Simulation summary

We ran SevenNet-l3i5 (machine-learned potential) on Al2SeSTe (Cc) and found that its isotropic shear modulus μ (Hill approximation) is 14.01 GPa, its E_Hill is 35.35 GPa, its Poisson's ratio (Hill) is 0.262, its longitudinal wave speed c_L in a polycrystal is 3.557 km/s, its transverse wave speed c_T in a polycrystalline solid is 2.021 km/s and its Debye temperature from elastic constants is 219.4 K.
When BaMgSe2O6 (R-3) is calculated with SevenNet-0+D3(BJ) (machine-learned potential), the isotropic shear modulus μ (Hill approximation) is 23.76 GPa, the E_Hill is 62.68 GPa, the elastic tensor component C11 is 126.9 GPa, the elastic tensor component C12 is 51.52 GPa, the elastic tensor component C13 is 30.71 GPa and the elastic tensor component C33 is 70.30 GPa.
When InGaTe2S (Cm) is calculated with PET-OMAD-S+D3(BJ) (machine-learned potential), the isotropic shear modulus μ (Hill approximation) is 16.14 GPa, the E_Hill is 42.23 GPa, the Γ-point frequency of the computational cell's topmost phonon branch is 313.1 cm^-1, the formation energy referenced to the Cmc21 phases of InGaTe3 and InGaS3 is 50.40 meV/atom and the Poisson's ratio (Hill) is 0.308.
We ran PET-OMAD-S (machine-learned potential) on Ti3InN (Pmmm) and found that its isotropic shear modulus μ (Hill approximation) is 62.45 GPa, its E_Hill is 160.4 GPa, its Poisson's ratio (Hill) is 0.284, its longitudinal wave speed c_L in a polycrystal is 5.793 km/s, its transverse wave speed c_T in a polycrystalline solid is 3.182 km/s and its Debye temperature from elastic constants is 431.4 K.
We ran PET-OMat-S (machine-learned potential) on CaAgIn2 (Cmcm) and found that its isotropic shear modulus μ (Hill approximation) is 18.96 GPa, its E_Hill is 49.79 GPa, its Γ-point frequency of the computational cell's topmost phonon branch is 158.4 cm^-1, its Poisson's ratio (Hill) is 0.313, its longitudinal wave speed c_L in a polycrystal is 3.330 km/s and its transverse wave speed c_T in a polycrystalline solid is 1.737 km/s.
We ran PET-OMAD-S+D3(BJ) (machine-learned potential) on SrMgPCl (P3m1) and found that its isotropic shear modulus μ (Hill approximation) is 21.32 GPa, its E_Hill is 55.78 GPa, its elastic tensor component C11 is 91.46 GPa, its elastic tensor component C12 is 26.25 GPa, its elastic tensor component C13 is 31.04 GPa and its elastic tensor component C33 is 77.61 GPa.
When ordered InGa0.5Al0.5Sb0.5As2.5 (Cm) is calculated with MACE-MPA-0 (machine-learned potential) (remark: doubtful: the cell is unstable against strain in DFT), the isotropic shear modulus μ (Hill approximation) is 9.25 GPa, the E_Hill is 26.13 GPa, the Poisson's ratio (Hill) is 0.412, the longitudinal wave speed c_L in a polycrystal is 3.558 km/s, the transverse wave speed c_T in a polycrystalline solid is 1.377 km/s and the Debye temperature from elastic constants is 153.1 K.
When Nb3W2V (P4/mmm) is calculated with SevenNet-0 (machine-learned potential), the isotropic shear modulus μ (Hill approximation) is 32.50 GPa, the E_Hill is 93.04 GPa, the elastic tensor component C11 is 288.7 GPa, the elastic tensor component C12 is 192.8 GPa, the elastic tensor component C13 is 195.1 GPa and the elastic tensor component C33 is 286.5 GPa.
When SnSi5C6 (P3m1) is calculated with PET-OMat-S (machine-learned potential), the isotropic shear modulus μ (Hill approximation) is 155.6 GPa, the E_Hill is 363.8 GPa, the elastic tensor component C11 is 397.8 GPa, the elastic tensor component C12 is 86.50 GPa, the elastic tensor component C13 is 51.37 GPa and the elastic tensor component C33 is 476.8 GPa.
When NaSr2SbO (P4/mmm) is calculated with MACE-MPA-0 (machine-learned potential), the isotropic shear modulus μ (Hill approximation) is 30.95 GPa, the E_Hill is 75.31 GPa, the elastic tensor component C11 is 84.45 GPa, the elastic tensor component C12 is 29.09 GPa, the elastic tensor component C13 is 24.31 GPa and the elastic tensor component C33 is 75.68 GPa.
When MgScRh (I4mm) is calculated with PET-OMat-S (machine-learned potential), the isotropic shear modulus μ (Hill approximation) is 38.91 GPa, the E_Hill is 99.15 GPa, the elastic tensor component C11 is 141.3 GPa, the elastic tensor component C12 is 59.62 GPa, the elastic tensor component C13 is 56.81 GPa and the elastic tensor component C33 is 72.31 GPa.
When V4Ga2CN (P-3m1) is calculated with PBEsol, the isotropic shear modulus μ (Hill approximation) is 126.8 GPa, the E_Hill is 312.2 GPa, the elastic tensor component C11 is 339.8 GPa, the elastic tensor component C12 is 82.15 GPa, the elastic tensor component C13 is 143.2 GPa and the elastic tensor component C33 is 329.6 GPa.